Relaxed structures from a DFT study of N on O's site in In2O3 (Ia-3)

They can include metastable forms, forms that only their symmetry keeps from distorting, and reference structures, such as a clean host or a free molecule. Many lattices were held, and may come from another functional. Learned potentials proposed many of the starting structures, and made any amorphous part.

A supercell with the defect (64 In, 1 N and 95 O atoms, charge +2, net moment 1 μB), relaxed in HSE06:
160
Lattice="0 -10.157 -10.157 0 -10.157 10.157 -10.157 0 10.157" pbc="T T T"
In -2.207 -10.152 -7.632
In -0.012 -7.616 -7.269
O -0.962 -11.584 -6.4
O -1.435 -8.802 -6.064
In -2.573 -12.335 -5.096
In -0.008 -10.103 -5.102
In -0.001 -5.07 -5.055
O -3.655 -8.812 -4.117
O -1.471 -13.928 -4.006
O -4.093 -11.566 -3.732
O -1.333 -11.114 -3.694
O -0.977 -6.507 -3.743
In -2.278 -15.348 -2.599
In -2.896 -10.139 -2.547
In -2.199 -5.078 -2.533
In -5.064 -12.68 -2.195
In -0.018 -7.625 -2.203
O -3.554 -14.211 -1.389
O -6.422 -11.131 -1.418
O -1.356 -9.191 -1.432
O -4.115 -8.729 -1.344
O -0.967 -3.661 -1.328
O -0.408 -13.137 -1.055
O -1.397 -16.44 -0.985
O -3.667 -11.479 -0.965
O -1.417 -6.428 -0.976
In -5.065 -15.247 0.005
In -7.608 -12.354 0.003
In -0.079 -10.158 0.039
In -5.094 -10.14 0.002
In -2.555 -7.953 -0.003
In -5.063 -5.089 0.003
In 0 -5.089 0.001
In -2.543 -2.879 0.001
In -2.621 -12.953 0.119
O -3.64 -16.572 0.955
O -6.506 -8.821 0.973
O -3.649 -6.415 0.971
O -1.429 -1.33 0.967
O -1.479 -11.485 1.077
O -0.983 -18.874 1.333
O -1.349 -14.252 1.341
O -0.991 -8.725 1.341
O -4.132 -13.828 1.366
O -6.045 -11.581 1.351
O -8.819 -11.129 1.425
O -3.744 -9.18 1.427
O -6.411 -6.054 1.429
O -1.334 -4.102 1.426
O -4.105 -3.653 1.351
In -0.001 -12.696 2.247
In -5.077 -7.618 2.191
In 0.001 -2.538 2.191
In -2.883 -15.239 2.542
In -7.277 -10.16 2.534
In -2.878 -5.073 2.533
In -2.223 -10.136 2.584
In -5.091 -12.695 2.902
In -5.076 -2.539 2.887
O -1.337 -16.183 3.644
O -3.74 -0.964 3.648
O -4.106 -16.659 3.723
O -6.422 -14.275 3.653
O -3.747 -11.138 3.671
O -8.814 -9.182 3.657
O -6.048 -8.739 3.728
O -4.109 -6.495 3.728
O -1.343 -6.058 3.653
O -6.414 -4.097 3.673
O -9.198 -13.808 3.757
O -0.977 -11.585 3.778
O -3.657 -13.894 4.11
O -6.521 -11.496 4.123
O -1.412 -8.819 4.106
O -8.749 -6.418 4.116
O -3.639 -3.739 4.122
In -7.601 -7.936 5.044
In -2.558 -7.303 5.037
In -2.547 -17.418 5.074
In -5.075 -15.248 5.075
In -7.586 -13.059 5.062
In -2.543 -12.36 5.106
In -5.064 -10.157 5.065
In -0.001 -10.163 5.1
In -5.095 -5.077 5.062
In -7.614 -2.874 5.104
O -6.509 -16.578 6.045
O -3.649 -8.82 6.045
O -6.508 -6.414 6.044
O -1.421 -13.892 6.07
O -8.682 -11.463 6.14
O -6.064 -13.822 6.425
O -4.127 -11.577 6.434
O -9.169 -8.714 6.406
O -0.991 -6.524 6.404
O -6.025 -3.657 6.436
O -6.42 -19.345 6.498
O -3.74 -16.204 6.499
O -8.827 -14.283 6.464
O -1.35 -11.123 6.533
O -6.383 -9.156 6.469
O -3.78 -6.08 6.471
O -8.804 -4.106 6.532
In -10.153 -12.693 6.978
In -5.082 -17.774 7.268
In 0 -12.692 7.296
In -5.08 -7.62 7.267
In -7.263 -15.243 7.618
In -2.89 -10.15 7.626
In -7.882 -10.049 7.566
In -7.265 -5.083 7.624
In -10.136 -17.758 7.954
In -5.091 -12.705 7.964
O -8.821 -16.168 8.746
O -3.733 -14.259 8.739
O -6.562 -11.163 8.749
O -1.356 -9.116 8.739
O -8.799 -6.105 8.738
O -6.054 -16.663 8.813
O -4.125 -8.738 8.813
O -6.032 -6.496 8.811
O -9.186 -1.409 8.83
O -8.739 -18.952 9.18
O -6.483 -13.914 9.193
N -9.629 -12.112 9.157
O -3.709 -11.496 9.191
O -8.756 -8.93 9.168
O -6.433 -3.736 9.191
In -10.155 -20.298 10.159
In -7.595 -17.44 10.158
In -7.591 -12.442 10.225
In -5.105 -10.158 10.158
In -2.544 -7.946 10.153
In -7.623 -7.298 10.152
In -10.089 -15.281 10.251
O -6.52 -8.827 11.115
O -8.721 -3.745 11.124
O -8.713 -13.944 11.227
O -9.155 -16.704 11.519
O -6.056 -11.587 11.502
O -9.18 -6.517 11.488
O -8.83 -11.149 11.556
O -3.749 -9.18 11.568
O -6.414 -6.065 11.57
In -5.083 -7.624 12.349
In -7.933 -15.263 12.748
In -7.287 -10.167 12.696
In -7.955 -5.087 12.681
In -10.146 -7.634 13.028
O -8.821 -9.204 13.81
O -9.186 -13.811 13.932
O -6.058 -8.74 13.88
O -8.727 -6.434 14.245
O -6.499 -11.502 14.266
In -5.086 -10.147 15.229
In -7.614 -7.973 15.23
In -10.15 -5.136 15.208
O -8.736 -11.497 16.225
O -9.183 -8.725 16.575
In -7.96 -10.154 17.778
